Within PBE, the (11-20) surface of GaAlAsSb (P3m1) (10.6 Å film) is found to have an electron affinity of 3.9 eV. Within PBE, the (100) cotunnite-type CaH2 surface (Pnma, orthorhombic) (11.8 Å thick) is found to have an electron affinity of 2.2 eV. Within HSE06@PBE, the (001) GeSiO4 surface (P21, monoclinic) (7.0 Å thick) is found to have an electron affinity of 4.8 eV. A 2D form of Sb2S3 (R-3m, rhombohedral) (2-layer) was studied in r2SCAN+D4, where its electron affinity equals 5.0 eV.